ordered InTe0.5Se0.5, sheet
functional: evGW0@r2SCAN
calculated band gap: 2.71 eV

Fe2Na6O5 (Cm, #8)
functional: HSE06
calculated direct band gap: 2.696 eV
largest atomic spin magnetic moment: 3.551 μ_B

CsRbV2N4 (F-43m)
functional: MS-PBEl
ΔEf: -0.67 eV per atom

Al4GeO4 (Cmc21, #36)
functional: PBEsol
ΔEf: -2.14 eV per atom